compound, space group, functional, result
CsBaPO4, #11, r²SCAN + SOC, VB spin splitting 0.00 meV; α (VB spin splitting) 0.00 eV Å; spin splitting ΔCB 0.00 meV; conduction-band spin-splitting constant α 0.00 eV Å
K8Sb2Te, #71, r²SCAN+rVV10, E_hull 2 meV per atom; E_coh 2.13 eV atom⁻¹; density ρ 2.64 g/cm3; heat of formation with spin-orbit effects included -0.725 eV atom⁻¹